KS3 (P2_1/c, monoclinic) by r²SCAN and r²SCAN+rVV10 => maximum polar LO phonon wavenumber 511 cm⁻¹
KZn(HPO4)(H2PO4)·H2O (P-1) by r²SCAN => maximum polar LO phonon wavenumber 3591 cm⁻¹
rock-salt lead selenide by r²SCAN and r²SCAN+rVV10 => maximum polar LO phonon wavenumber 148 cm⁻¹ [measured: zone-centre LO phonon 133 cm⁻¹ (NaCl type, 300 K)]
BiCa2NSr (P4/mmm, tetragonal) by r²SCAN and r²SCAN+rVV10 => maximum polar LO phonon wavenumber 407 cm⁻¹
GaPd2SbZr2 (I-42d, tetragonal) by r²SCAN => maximum polar LO phonon wavenumber 230 cm⁻¹
HgZnSe2 (Pna21) by r²SCAN and r²SCAN+rVV10 => maximum polar LO phonon wavenumber 234 cm⁻¹
AgInMg2S4 (I-42m, tetragonal) by r²SCAN => maximum polar LO phonon wavenumber 391 cm⁻¹
CuS3SrY (P2_1/m, monoclinic) by r²SCAN => maximum polar LO phonon wavenumber 324 cm⁻¹
Bi2In4S9 (P21/m) by r²SCAN and r²SCAN+rVV10 => maximum polar LO phonon wavenumber 365 cm⁻¹
C2H6KN4O4P (Fdd2, orthorhombic) by r²SCAN and r²SCAN+rVV10 => maximum polar LO phonon wavenumber 3572 cm⁻¹
Al3NO3 (R-3m, rhombohedral) by r²SCAN => maximum polar LO phonon wavenumber 999 cm⁻¹
Zn2In2S5 (P63mc) by r²SCAN and r²SCAN+rVV10 => maximum polar LO phonon wavenumber 410 cm⁻¹
YCu2ScO2Se2 (P4mm) by r²SCAN => maximum polar LO phonon wavenumber 594 cm⁻¹
tetragonal spinel cadmium manganite by r²SCAN+U and HSE06 => maximum polar LO phonon wavenumber 702 cm⁻¹
GeO8WY2 (I-4, tetragonal) by r²SCAN => maximum polar LO phonon wavenumber 877 cm⁻¹
CrGeO5Y (Pbam, orthorhombic) by r²SCAN+U and HSE06 => maximum polar LO phonon wavenumber 880 cm⁻¹
Rb3PS4 (rubidium tetrathiophosphate) (Pnma, orthorhombic) by r²SCAN and r²SCAN+rVV10 => maximum polar LO phonon wavenumber 571 cm⁻¹
Ba6O18Sc2W3 (R-3m, rhombohedral) by r²SCAN => maximum polar LO phonon wavenumber 864 cm⁻¹
tavorite lithium iron hydroxyphosphate by r²SCAN+U and HSE06 => maximum polar LO phonon wavenumber 3498 cm⁻¹
Cu2InGaSe4 (I-4) by r²SCAN => maximum polar LO phonon wavenumber 244 cm⁻¹
O8P2VZr (C2/m, monoclinic) by r²SCAN+U and HSE06 => maximum polar LO phonon wavenumber 1250 cm⁻¹
Pt2RbSe3 (R-3m, rhombohedral) by r²SCAN and r²SCAN+rVV10 => maximum polar LO phonon wavenumber 232 cm⁻¹
VS2 (Fmm2) by r²SCAN+U+rVV10 and PBEsol+U => maximum polar LO phonon wavenumber 451 cm⁻¹
GeO5Sc2 (C2/c, monoclinic) by r²SCAN => maximum polar LO phonon wavenumber 870 cm⁻¹
BaGeO5Sn (C2/c, monoclinic) by r²SCAN => maximum polar LO phonon wavenumber 831 cm⁻¹
orthorhombic gadolinium aluminate by PBEsol => maximum polar LO phonon wavenumber 725 cm⁻¹
NaPZn (P4/nmm, tetragonal) by r²SCAN => maximum polar LO phonon wavenumber 321 cm⁻¹
KMoP2O7 (P21/c) by r²SCAN+U and HSE06 => maximum polar LO phonon wavenumber 1279 cm⁻¹
AsHO5SrZn (P2_12_12_1, orthorhombic) by r²SCAN => maximum polar LO phonon wavenumber 3514 cm⁻¹
CLYC (CLYC) by r²SCAN and r²SCAN+rVV10 => maximum polar LO phonon wavenumber 306 cm⁻¹
O7SrV3 (Pnma, orthorhombic) by PBEsol+U => maximum polar LO phonon wavenumber 1052 cm⁻¹
B2Ba2O6Sr (C2/m, monoclinic) by r²SCAN => maximum polar LO phonon wavenumber 1328 cm⁻¹